Formula & Case & Theory & Remark & Result \\
\hline
isolated Al⁰–Y⁰ atom pair & lowest electronic state found, head-on collision, by centre-of-mass energy & scalar-relativistic PBE0 & not checked against measurements & minimum interatomic separation R$_{min}$ in a collision at 1000 eV 0.507 Å; minimum interatomic separation R$_{min}$ in a collision at 3000 eV 0.3318 Å \\
isolated N⁰–La⁰ atom pair & lowest electronic state found, head-on collision, by centre-of-mass energy & scalar-relativistic Hartree-Fock & not checked against measurements & minimum interatomic separation R$_{min}$ in a collision at 3 eV 1.430 Å; minimum interatomic separation R$_{min}$ in a collision at 10 eV 1.301 Å; minimum interatomic separation R$_{min}$ in a collision at 30 eV 1.135 Å; minimum interatomic separation R$_{min}$ in a collision at 100 eV 0.915 Å; minimum interatomic separation R$_{min}$ in a collision at 300 eV 0.682 Å; minimum interatomic separation R$_{min}$ in a collision at 1000 eV 0.4605 Å \\
isolated K⁰–Re⁰ atom pair & lowest electronic state found, head-on collision, by centre-of-mass energy & scalar-relativistic PBE0 & not checked against measurements; lacks spin-orbit coupling, which matters here & minimum interatomic separation R$_{min}$ in a collision at 1 eV 2.311 Å; minimum interatomic separation R$_{min}$ in a collision at 3 eV 2.001 Å; minimum interatomic separation R$_{min}$ in a collision at 10 eV 1.641 Å; minimum interatomic separation R$_{min}$ in a collision at 30 eV 1.372 Å; minimum interatomic separation R$_{min}$ in a collision at 100 eV 1.080 Å \\
an isolated pair of neutral Si and Cl atoms & lowest electronic state found, head-on collision, by centre-of-mass energy & scalar-relativistic LDA & not checked against measurements & minimum interatomic separation R$_{min}$ in a collision at 1000 eV 0.4208 Å; minimum interatomic separation R$_{min}$ in a collision at 3000 eV 0.2559 Å \\
isolated Si⁰–Pt⁰ atom pair & lowest electronic state found, head-on collision, by centre-of-mass energy & scalar-relativistic Hartree-Fock & not checked against measurements & minimum interatomic separation R$_{min}$ in a collision at 1000 eV 0.575 Å; minimum interatomic separation R$_{min}$ in a collision at 3000 eV 0.4022 Å \\
isolated Co⁰–Ni⁰ atom pair & lowest electronic state found, head-on collision, by centre-of-mass energy & scalar-relativistic CCSD(T) & not checked against measurements; less sure, as one determinant describes the pair poorly & minimum interatomic separation R$_{min}$ in a collision at 1 eV 1.671 Å; minimum interatomic separation R$_{min}$ in a collision at 3 eV 1.555 Å; minimum interatomic separation R$_{min}$ in a collision at 10 eV 1.366 Å; minimum interatomic separation R$_{min}$ in a collision at 100 eV 0.934 Å \\
isolated He⁰–Tc⁰ atom pair & lowest electronic state found, head-on collision, by centre-of-mass energy & scalar-relativistic CCSD(T) & not checked against measurements & minimum interatomic separation R$_{min}$ in a collision at 1 eV 1.907 Å; minimum interatomic separation R$_{min}$ in a collision at 3 eV 1.454 Å; minimum interatomic separation R$_{min}$ in a collision at 10 eV 1.125 Å; minimum interatomic separation R$_{min}$ in a collision at 30 eV 0.881 Å; minimum interatomic separation R$_{min}$ in a collision at 100 eV 0.631 Å; minimum interatomic separation R$_{min}$ in a collision at 300 eV 0.4424 Å \\
an isolated pair of neutral Na and Fe atoms & lowest electronic state found, head-on collision, by centre-of-mass energy & scalar-relativistic CCSD(T) & not checked against measurements & minimum interatomic separation R$_{min}$ in a collision at 1 eV 1.954 Å; minimum interatomic separation R$_{min}$ in a collision at 3 eV 1.693 Å; minimum interatomic separation R$_{min}$ in a collision at 10 eV 1.386 Å; minimum interatomic separation R$_{min}$ in a collision at 30 eV 1.124 Å; minimum interatomic separation R$_{min}$ in a collision at 100 eV 0.857 Å; minimum interatomic separation R$_{min}$ in a collision at 300 eV 0.615 Å \\
isolated Na⁰–Kr⁰ atom pair & lowest electronic state found, head-on collision, by centre-of-mass energy & scalar-relativistic PBE0 & not checked against measurements & minimum interatomic separation R$_{min}$ in a collision at 1 eV 2.263 Å; minimum interatomic separation R$_{min}$ in a collision at 3 eV 1.941 Å; minimum interatomic separation R$_{min}$ in a collision at 10 eV 1.600 Å; minimum interatomic separation R$_{min}$ in a collision at 30 eV 1.277 Å; minimum interatomic separation R$_{min}$ in a collision at 100 eV 0.929 Å; minimum interatomic separation R$_{min}$ in a collision at 300 eV 0.693 Å \\
isolated Cr⁰–As⁰ atom pair & lowest electronic state found, head-on collision, by centre-of-mass energy & scalar-relativistic LDA & not checked against measurements & minimum interatomic separation R$_{min}$ in a collision at 1000 eV 0.540 Å; minimum interatomic separation R$_{min}$ in a collision at 3000 eV 0.3806 Å \\
isolated Cs⁰–W⁰ atom pair & lowest electronic state found, head-on collision, by centre-of-mass energy & scalar-relativistic MP2 & not checked against measurements & minimum interatomic separation R$_{min}$ in a collision at 300 eV 1.018 Å \\
isolated Mo⁰–Hg⁰ atom pair & lowest electronic state found, head-on collision, by centre-of-mass energy & scalar-relativistic Hartree-Fock & not checked against measurements & minimum interatomic separation R$_{min}$ in a collision at 1 eV 2.526 Å; minimum interatomic separation R$_{min}$ in a collision at 3 eV 2.228 Å; minimum interatomic separation R$_{min}$ in a collision at 10 eV 1.893 Å; minimum interatomic separation R$_{min}$ in a collision at 30 eV 1.578 Å; minimum interatomic separation R$_{min}$ in a collision at 100 eV 1.241 Å; minimum interatomic separation R$_{min}$ in a collision at 300 eV 0.982 Å \\
isolated H⁰–Mg⁰ atom pair & lowest electronic state found, head-on collision, by centre-of-mass energy & scalar-relativistic ωB97M-V & not checked against measurements & minimum interatomic separation R$_{min}$ in a collision at 1 eV 1.209 Å; minimum interatomic separation R$_{min}$ in a collision at 3 eV 1.084 Å; minimum interatomic separation R$_{min}$ in a collision at 10 eV 0.861 Å; minimum interatomic separation R$_{min}$ in a collision at 30 eV 0.593 Å; minimum interatomic separation R$_{min}$ in a collision at 100 eV 0.3437 Å; minimum interatomic separation R$_{min}$ in a collision at 300 eV 0.2044 Å \\
isolated I⁰–Os⁰ atom pair & lowest electronic state found, head-on collision, by centre-of-mass energy & scalar-relativistic CCSD(T) & not checked against measurements; lacks spin-orbit coupling, which matters here & minimum interatomic separation R$_{min}$ in a collision at 1 eV 2.010 Å; minimum interatomic separation R$_{min}$ in a collision at 3 eV 1.925 Å; minimum interatomic separation R$_{min}$ in a collision at 10 eV 1.761 Å; minimum interatomic separation R$_{min}$ in a collision at 30 eV 1.548 Å; minimum interatomic separation R$_{min}$ in a collision at 100 eV 1.276 Å \\
an isolated pair of neutral Mg and Ni atoms & lowest electronic state found, head-on collision, by centre-of-mass energy & scalar-relativistic CCSD(T) & not checked against measurements & minimum interatomic separation R$_{min}$ in a collision at 3000 eV 0.2875 Å \\
an isolated pair of neutral Rb and Pd atoms & lowest electronic state found, head-on collision, by centre-of-mass energy & scalar-relativistic LDA & not checked against measurements & minimum interatomic separation R$_{min}$ in a collision at 1 eV 1.866 Å; minimum interatomic separation R$_{min}$ in a collision at 3 eV 1.769 Å; minimum interatomic separation R$_{min}$ in a collision at 10 eV 1.596 Å; minimum interatomic separation R$_{min}$ in a collision at 30 eV 1.387 Å; minimum interatomic separation R$_{min}$ in a collision at 100 eV 1.132 Å; minimum interatomic separation R$_{min}$ in a collision at 300 eV 0.906 Å \\